Calculated properties

TiPdZn2 (P4/mmm), In substituting for Zn, 6.25% In
functional: DFT-PBE
N(E) within ~0.4 eV of E$_{F}$: 0.743 states/eV per atom

orthorhombic ordered Sn$_{0.25}$Si$_{0.75}$ (Pmma, No. 51), Ga incorporated on the Sn sublattice (Ga$_{Sn}$), 12.5% Ga
functional: DFT-r2SCAN
N(E) within ~0.4 eV of E$_{F}$: 0.087 states/eV per atom

rhombohedral C1 Ge1 Si1 Sn1 (R3m, No. 160), Sb incorporated on the Sn sublattice (Sb$_{Sn}$), 1 in 7
functional: DFT-r2SCAN
N(E) within ~0.4 eV of E$_{F}$: 0.127 states/eV per atom

hexagonal close-packed Zr(10$\bar{1}$0) slab, 11.0 Å film
functional: DFT-PBE
N(E) within ~0.4 eV of E$_{F}$: 1.356 states/eV per atom

ZnCd3Te4 (Pm-3m)
functional: DFT-PBE
N(E) within ~0.4 eV of E$_{F}$: 0.385 states/eV per atom

gray antimony (Sb)
functional: DFT-PBEsol
remark: doubtful: the k-mesh, or the interpolation on it, may be too coarse
N(E) within ~0.4 eV of E$_{F}$: 0.179 states/eV per atom

tetragonal S4 Sc1 Si4 V2 Y1 (I4mm, No. 107)
functional: DFT-PBEsol
N(E) within ~0.4 eV of E$_{F}$: 0.446 states/eV per atom
ΔE$_{mix}$ vs. P4mm ScVSi$_{2}$S$_{2}$ and P4mm YVSi$_{2}$S$_{2}$: 10.90 meV per atom

WSiC2 (P3m1), B substituting for C (next to 4 Si), 1 in 16
functional: DFT-PBEsol
N(E) within ~0.4 eV of E$_{F}$: 0.284 states/eV per atom

Ga1 Se1 Te1 Tl1, As incorporated on the Te sublattice (As$_{Te}$) in a sheet, 25% As
functional: DFT-PBE
N(E) within ~0.4 eV of E$_{F}$: 0.149 states/eV per atom

rhombohedral C1 Nb1 S1 Sc1 (R3m, No. 160), B incorporated on the C sublattice (B$_{C}$), 14.3% B
functional: DFT-PBEsol
N(E) within ~0.4 eV of E$_{F}$: 0.379 states/eV per atom

Nb2W2S5Se3 (P3m1), neutral Se vacancy (site 1 of 3), 36-atom cell
functional: PBE+D3(BJ)
remark: doubtful
N(E) within ~0.4 eV of E$_{F}$: 0.335 states/eV per atom

tetragonal ordered Hf$_{0.5}$Ti$_{0.5}$N (P4/mmm, No. 123), Se incorporated on the N sublattice (Se$_{N}$) (next to 2 Hf and 4 Ti), 1 in 16
functional: LAK
N(E) within ~0.4 eV of E$_{F}$: 0.390 states/eV per atom